HfSe2 [P21/c] | PET-OMAD-S (machine-learned potential) | shear modulus (Hill average): 39.04 GPa | Young's modulus (Hill average): 96.10 GPa | Poisson's ratio (Hill average): 0.231 | longitudinal speed of sound in a polycrystal: 3.640 km/s | transverse speed of sound in a polycrystal: 2.154 km/s | elastic Debye temperature: 253.0 K